Simulation summary

RuCoAl2 [P4/mmm], -1.6% biaxial strain in the (001) plane; SevenNet-l3i5 (machine-learned potential); average volume per atom 12 Å3/atom